DFT results

LiTiGa6 (211) surface (space group #123) by r²SCAN -> surface energy γ 0.92 J/m2
Zn3BeTe4 (110) surface (space group #121) by r²SCAN -> surface energy γ 0.34 J/m2
Y2Fe3Al (11-23) surface (space group #166) by r²SCAN -> surface energy γ 1.46 J/m2
MgZnS2 (001) surface (space group #115) by r²SCAN+rVV10 -> surface energy γ 0.85 J/m2
Th3N4 (space group R-3m), (01-18) surface by r²SCAN -> surface energy γ 1.17 J/m2
Rh2Pd3 (space group R-3m), (0001) surface by GGA-PBEsol -> surface energy γ 1.61 J/m2
Ag5Al3 (100) surface (space group #38) by r²SCAN -> surface energy γ 0.92 J/m2
NiVTe2 (0001) surface (space group #164) by r²SCAN+rVV10 -> surface energy γ 0.51 J/m2